formula, symmetry, system, theory, theoretical band gap [eV]
NaCaSb, F-43m, on the lattice of NaCaAs, r2SCAN50, 4.1